Simulation summary

1. wurtzite ZnO (P63mc), F on O's site next to a vacancy of Zn, net spin 1 μB at charge 0 and 0 μB at charge -1: DD-r²SCAN + one-dimensional multiphonon theory with HSE06 coupling (remark: the carrier changes its orbital on the way; from an extrapolated curve; near or past the s-wave limit, so it only shows fast capture; such values missed their lab check badly, and real capture can be far faster) direct multiphonon capture cross-section at 300 K (hole capture at charge -1) 1.4e-13 cm²
2. α-quartz SiO<sub>2</sub>, As substituting for Si neighboring Zr substituting for Si (AsSi–ZrSi), net spin 1 μB at charge 0 and 0 μB at charge -1: HISS + one-dimensional multiphonon theory with HSE06 coupling (remark: one charge is never the lowest (negative U); from an extrapolated curve; other routes probably dominate; such values missed their lab check badly, and real capture can be far faster) direct multiphonon capture cross-section at 300 K (hole capture at charge -1) 3.7e-22 cm²